| compound | symmetry | case | method | remark | calculated electronic band gap [eV] | measured |
|---|---|---|---|---|---|---|
| hexagonal In2TeSe | P-6m2 | P-6m2-ordered, unlike-pair fraction 0% | r²SCAN+D3(BJ) | - | 0.54 | - |
| Ruddlesden–Popper Sr3Ti2O7 | I4/mmm | +1.5% biaxial strain in the (100) plane | HSE06 hybrid DFT | - | 3.41 | unstrained Sr3Ti2O7 (layered perovskite, I4/mmm): band gap = 3.2 eV |
| tetragonal Cu2CdO4 | I41/a | - | HSE06 hybrid DFT | - | 1.68 | - |
| hexagonal CsSrCO3F | P-6m2 | -3% (11-20) biaxial strain, out-of-plane dimension fixed | GLLB-SC | - | 8.99 | - |
| NiAs-type magnesium telluride | - | uniaxially strained by -1% along [1-100] | HLE17 | - | 1.52 | unstrained MgTe (phase not stated): band gap = 3.5 eV (approximate) |
| tetragonal Y3Si2C2 | I4/mmm | with the lattice vectors of U3Si2C2 | PBEsol+SOC | - | 0.00 | - |
| rhombohedral Hf3TiS8 | R-3m | - | evGW0@r²SCAN | - | 1.86 | - |
| orthorhombic Rh2NiCuAl4 | Amm2 | - | HSE06 hybrid DFT | - | 0.00 | - |
| rhombohedral VNi2Si3 | R3m | - | r2SCAN meta-GGA | - | 0.00 | - |
| trigonal In2SnSTe2 | P3m1 | - | r²SCAN-L | doubtful: it relaxed to a cell whose proportions differ from the given one's by over 8% | 0.00 | - |
| Hg4SSe2Te | R3m | +1.5% biaxial strain in the (10-10) plane, other dimensions held | HSE06 hybrid DFT | - | 0.00 | - |
| CoI2 | - | sheet | r2SCAN meta-GGA | doubtful | 1.02 | - |
| SnP | R-3m | - | sX-LDA | - | 0.00 | - |
| hexagonal Pt5Cu | P-62m | - | HSE06 hybrid DFT | - | 0.00 | - |
| monoclinic Ba4SiGe3 | Cm | uniaxially strained by -1.6% along [010] | rev-vdW-DF2 | - | 0.00 | - |
| monoclinic Ba2P2O7 (barium pyrophosphate) | C2/m | - | HSE06 hybrid DFT | - | 6.49 | - |
| Cu2MnGeS4 | I-42m | - | PBEsol+SOC | - | 0.28 | Cu2MnGeS4 (Pmn21): band gap = 1.9 eV |
| monoclinic CH3F | P21/c | at a pressure of 2 GPa | DD-RSH-CAM | doubtful: the cells may differ in a second way, such as a distortion that only some of them made, so their differences needn't come from the stated change | 12.83 | - |
| orthorhombic W2Mo | Cmcm | +2.4% (001) biaxial strain, out-of-plane dimension fixed | r2SCAN meta-GGA | - | 0.00 | - |
| triclinic Si6CSn4Ge | P1 | -1.5% biaxial strain parallel to (010) | r2SCAN meta-GGA | doubtful: the gap is so narrow that the bands may be crossed or inverted | 0.02 | - |
| W2MoCo2Ni7 | C2/m | -4.5% biaxial strain in the (010) plane, other dimensions held | HSE12s | - | 0.00 | - |
| monoclinic NbCr2Se5S | Cm | - | TM | - | 0.00 | - |
| Hf3Nb3Ru4Ir2 | P4/mmm | on the lattice of Hf3Zr3Ru4Ir2 | HSEsol | - | 0.00 | - |
| hexagonal CoIn2 | P6222 | at a pressure of 7.5 GPa | HLE17 | - | 0.00 | - |
| orthorhombic LiSb3O4Br2 | Amm2 | +1% biaxial strain parallel to (100) | HSE06 hybrid DFT | - | 2.57 | - |
| rhombohedral CsICl6 | R-3 | -3% biaxial strain parallel to (0001) | HSE06 hybrid DFT | - | 3.34 | - |
| hexagonal RbY2TlSe4 | P-6m2 | - | WC | - | 1.70 | - |
| rhombohedral S | R-3 | at 2 GPa | r2SCAN meta-GGA | - | 2.20 | S (Fddd) at ambient pressure: band gap = 2.5 eV |
| Sr2AuAsO6 | C2/m | - | HSE06 hybrid DFT | - | 3.27 | - |
| cubic La3Hg3Bi4 | I-43d | - | HSE06 hybrid DFT | - | 0.00 | - |
| orthorhombic Fe7Ni | Pmmm | -2.25% (001) biaxial strain, out-of-plane dimension fixed | r2SCAN meta-GGA | - | 0.00 | - |
| trigonal Cs2NiTeO6 | P-3m1 | at a pressure of 8 GPa | DFT (PBEsol) | - | 1.42 | - |